formula	case	functional	remark	molecular adsorption energy (negative if bound) [eV]
W (110), bare	(diisopropylamino)silane adsorbed on a full inhibitor layer of aniline (bound by aniline → C6H6N* + ½ H2; 2.7 per nm²), 1.48 nm² cell	optB88-vdW//r²SCAN+rVV10	not checked against measurements; the inhibitors move aside, over an unknown barrier	-1.53